Computed values

formula & space group & system & method & remark & result \\
\hline
tungsten diphosphide & Cmc21 & +6.75% shear strain between [001] and [100] & PBEsol+SOC & - & DOS within ~0.2 eV of EF 0.184 states/eV per atom \\
TiSi2-type titanium digermanide & - & -1.5% uniaxial strain along [010] & r2SCAN meta-GGA & - & DOS within ~0.2 eV of EF 0.335 states/eV per atom; energy difference ΔE with respect to the unstrained lattice 2.950 meV per atom; uniaxial stress (+ tensile, − compressive) -3.745 GPa \\
TiNi4Al5 & P4/mmm & +2% biaxial strain in the (001) plane, other dimensions held & optB88-vdW & - & DOS within ~0.2 eV of EF 0.506 states/eV per atom \\
D022 niobium trialuminide & - & -1% biaxial strain in the (110) plane & LDA (VWN) & - & DOS within ~0.2 eV of EF 0.161 states/eV per atom; mean Fermi speed 2.887 10⁵ m/s \\
Pd2CuSn & P4/mmm & - & r²SCAN+rVV10 & - & DOS within ~0.2 eV of EF 0.387 states/eV per atom; mean Fermi speed 6.966 10⁵ m/s \\
GePt2S4Se2 & P3m1 & - & LDA (VWN) & - & DOS within ~0.2 eV of EF 0.182 states/eV per atom \\
YPd5Ge2 & Immm & - & DFT (PBEsol) & - & DOS within ~0.2 eV of EF 0.426 states/eV per atom \\
SrCaIrRh3 & R3m & +2% biaxial strain in the (11-20) plane & r2SCAN meta-GGA & - & DOS within ~0.2 eV of EF 1.006 states/eV per atom; energy difference ΔE with respect to the unstrained lattice 9.802 meV per atom; average of the two in-plane principal stresses (tension taken as positive) 4.059 GPa \\
Pd2In3 & P63/mmc & - & rMS-RPBEl & doubtful & DOS within ~0.2 eV of EF 0.434 states/eV per atom \\
YCuSi & P4/nmm & at 6 GPa & LDA (VWN) & - & DOS within ~0.2 eV of EF 0.400 states/eV per atom \\
ordered Zr0.5Ti0.5Se2 & P2/m & - & rVV10 & - & DOS within ~0.2 eV of EF 0.215 states/eV per atom \\
FeMnO3 & P21/m & at 12 GPa & DFT-LDA & - & DOS within ~0.2 eV of EF 0.537 states/eV per atom; degree of spin polarisation around EF -42.03 %; maximum atom-resolved spin moment 3.608 μ_B \\
MoCo2Ti & P4/mmm & at 10 GPa & r2SCAN meta-GGA & - & DOS within ~0.2 eV of EF 1.104 states/eV per atom; mean Fermi speed 3.649 10⁵ m/s; enthalpy relative to the I4/mmm phase 8.79 meV per atom \\
PrCuO3 & R-3c & +3.38% shear strain between [11-20] and [0001] & SOGGA & - & DOS within ~0.2 eV of EF 1.602 states/eV per atom; degree of spin polarisation around EF 75.43 %; maximum atom-resolved spin moment 1.497 μ_B \\
Ti2BiSb3 & Fmm2 & - & r2SCAN meta-GGA & - & DOS within ~0.2 eV of EF 0.311 states/eV per atom \\
arsenic(II) sulfide & P63/mmc & at 4.5 GPa & r²SCAN+D3(BJ) & - & DOS within ~0.2 eV of EF 0.418 states/eV per atom; enthalpy relative to the C2/c phase 382.3 meV per atom \\